DFT results

DFT-PBE predicts that a neutral Si vacancy (site 1 of 6) in Ge5Si3 [P1] (32-atom cell) has a mean outward shift of the defect site's first shell of neighbours of -0.133 Å and a largest shift of a host atom of 0.493 Å.
DFT-r2SCAN gives V_Cd^{0} (site 3 of 4) in Cd4SSe5Zn2 [P3m1, No. 156] (36 atoms/cell) a mean outward shift of the defect site's first shell of neighbours of -0.218 Å and a largest shift of a host atom of 0.252 Å.
DFT-PBEsol gives V_Al^{0} in ordered Sc0.5Al0.5N [P4/mmm, No. 123] (32 atoms/cell) a mean outward shift of the defect site's first shell of neighbours of 0.211 Å and a largest shift of a host atom of 0.237 Å.
DFT-r2SCAN gives V_Ti^{0} (site 2 of 2) in ordered Zr0.5Ti0.5N [Cmmm, No. 65] (32 atoms/cell) a mean outward shift of the defect site's first shell of neighbours of 0.104 Å and a largest shift of a host atom of 0.147 Å.
DFT-r2SCAN gives V_As^{0} in Al3As2Sb [I-4m2, No. 119] (54 atoms/cell) a mean outward shift of the defect site's first shell of neighbours of -0.164 Å and a largest shift of a host atom of 0.274 Å.
DFT-PBEsol predicts that a neutral Sc-on-Y antisite in Y2Sc2AlN5 [R-3m] (30-atom cell) has a mean outward shift of the defect site's first shell of neighbours of -0.082 Å and a largest shift of a host atom of 0.104 Å.
DFT-PBE gives V_P^{0} (next to 4 Nb and 2 Ta) in ordered Ta0.5Nb0.5P [Imm2, No. 44] (36 atoms/cell) a mean outward shift of the defect site's first shell of neighbours of 0.011 Å and a largest shift of a host atom of 0.053 Å.
DFT-r2SCAN predicts that W_Ti^{0} in TiW [Pm-3m, No. 221] (32 atoms/cell) has a mean outward shift of the defect site's first shell of neighbours of -0.041 Å and a largest shift of a host atom of 0.041 Å.
DFT-PBE predicts that V_Ge^{0} (site 2 of 3) in ordered Ge0.375Si0.625 [R3m, No. 160] (32 atoms/cell) has a mean outward shift of the defect site's first shell of neighbours of -0.108 Å and a largest shift of a host atom of 0.347 Å.
DFT-PBEsol gives a neutral vanadium-on-Ta antisite defect in MoTaV4 [F-43m, No. 216] (24 atoms/cell) a mean outward shift of the defect site's first shell of neighbours of -0.018 Å and a largest shift of a host atom of 0.025 Å.
DFT-r2SCAN predicts that a neutral N-on-C antisite in Zr2CN [P4/mmm] (32-atom cell) has a mean outward shift of the defect site's first shell of neighbours of 0.020 Å and a largest shift of a host atom of 0.028 Å.
DFT-PBEsol gives V_Ta^{0} in ordered Ta0.25Nb0.75N [C2, No. 5] (32 atoms/cell) a mean outward shift of the defect site's first shell of neighbours of 0.134 Å and a largest shift of a host atom of 0.171 Å.
DFT-PBE predicts that V_Cu^{0} (next to 9 Cu and 3 Zn) in Cu3Zn [P-6m2, No. 187] (36 atoms/cell) has a mean outward shift of the defect site's first shell of neighbours of -0.023 Å and a largest shift of a host atom of 0.033 Å.
DFT (LDA) gives V_P^{0} (site 3 of 4) in Hf3P8Si3 [Imm2, No. 44] (28 atoms/cell) a mean outward shift of the defect site's first shell of neighbours of -0.013 Å and a largest shift of a host atom of 0.870 Å.
DFT-r2SCAN predicts that V_Ti^{0} in HfO8TiZr2 [I-4, No. 82] (48 atoms/cell) has a mean outward shift of the defect site's first shell of neighbours of 0.167 Å and a largest shift of a host atom of 0.171 Å.
DFT-PBE predicts that V_Sn^{0} in O6SiSnZn2 [R3, No. 146] (40 atoms/cell) has a mean outward shift of the defect site's first shell of neighbours of -0.033 Å and a largest shift of a host atom of 2.713 Å.
DFT-PBE gives a neutral As vacancy (site 4 of 4) in Ga5PAs4 [Cm] (30-atom cell) a mean outward shift of the defect site's first shell of neighbours of -0.261 Å and a largest shift of a host atom of 0.432 Å.
DFT-PBEsol gives V_O^{0} (site 1 of 2) in O3SnZn [R32, No. 155] (40 atoms/cell) a mean outward shift of the defect site's first shell of neighbours of 0.003 Å and a largest shift of a host atom of 0.224 Å.
DFT-PBE gives V_Fe^{0} in FeSeTe [Pmn21, No. 31] (24 atoms/cell) a mean outward shift of the defect site's first shell of neighbours of 0.046 Å and a largest shift of a host atom of 0.133 Å.
DFT-PBEsol predicts that Vac_N^{0} (next to 3 Ti and 3 V) in CN2Ti2V [P3m1, No. 156] (24 atoms/cell) has a mean outward shift of the defect site's first shell of neighbours of 0.059 Å and a largest shift of a host atom of 0.084 Å.
DFT-PBE predicts that a neutral Sb vacancy in Al2SbAs [P-4m2] (32-atom cell) has a mean outward shift of the defect site's first shell of neighbours of -0.452 Å and a largest shift of a host atom of 0.649 Å.
DFT-PBEsol gives Vac_Br^{0} in BrN2ScV2 [P-6m2, No. 187] (24 atoms/cell) a mean outward shift of the defect site's first shell of neighbours of 0.001 Å and a largest shift of a host atom of 1.704 Å.
DFT (LDA) predicts that V_Mo^{0} (site 1 of 2) in ordered W0.5Mo0.5N [P3m1, No. 156] (32 atoms/cell) has a mean outward shift of the defect site's first shell of neighbours of 0.020 Å and a largest shift of a host atom of 0.164 Å.
DFT-PBE predicts that V_Pt^{0} in Hg4Pt [Im-3m, No. 229] (25 atoms/cell) has a mean outward shift of the defect site's first shell of neighbours of -0.111 Å and a largest shift of a host atom of 0.116 Å.